First-principles data

1. monoclinic Ag2HgSnSeS3 (Cm, monoclinic): HSE06 maximum phonon frequency ω_max at Γ (HSE06, no NAC) 337 cm-1
2. orthorhombic Cu2SiSeS2 (Imm2, orthorhombic): r²SCAN+rVV10 K_0 86 GPa
3. chalcopyrite MgSnAs2 (I-42d): r2SCAN highest principal lattice thermal conductivity (LTC) at room temperature from an r2SCAN phonon BTE calculation 14.39 W m⁻¹ K⁻¹
4. hexagonal strontium nickel silicide (Sr2NiSi3) (P-62m, hexagonal): r2SCAN ρ(300 K) for 8 nm × 8 nm wire (r2SCAN, SOC-corrected where applicable) 18.0 μΩ cm, τ_Drude (300 K, r2SCAN, SOC-corrected where applicable) 13.7 fs, Ziman resistivity ρ_e-ph at T = 77 K (r²SCAN plus SOC correction, if any) 5.23 μΩ cm, Drude plasma frequency from r2SCAN, SOC-corrected where applicable 3.16 eV, relative increase in electron-phonon resistivity with temperature at room temperature in r²SCAN (spin-orbit correction included, if any) 0.381 % per K, ρ_max/ρ_min over crystal directions 8.94
5. Cu2Al2Se3S (C2): r²SCAN with independent particles and HSE06's gap polarization anisotropy of the absorption onset 0.22 eV, electronic contribution to the relative permittivity at the independent-particle level 6.09
6. monoclinic magnesium vanadium oxide (Mg4VO5) (C2/m, monoclinic), temperature: 300, mass of: V, mass: 24.3: Boltzmann equation in the hybrid HSE06, with V's mass set to 24.3 (remark: without scattering by spins) b-axis lattice thermal conductivity κ_lat at room temperature with mass substitution on one element (HSE06, phonon BTE) 37.34 W m⁻¹ K⁻¹, κ_lat,c (300 K, BTE, HSE06, mass substitution on one element) 30.55 W m⁻¹ K⁻¹
7. rhombohedral HfZrCO (R3m, rhombohedral): r²SCAN, with independent particles k_film(193 nm) 1.38, film refractive index at 193 nm 2.38, thickness giving an optical density (OD) of 3 at a wavelength of 193 nm 75 nm
8. orthorhombic iron diboride (FeB2) (Pnma, orthorhombic): r2SCAN static dielectric constant κ 51.3